We ran DFT (r2SCAN) on Al₂GaN₃ (space group Cm) and found that its bulk modulus K is 206 GPa. When In₄AsS₃ (space group I4/mmm) is calculated with DFT (r2SCAN), the atomic volume is 22.4 Å^3/atom.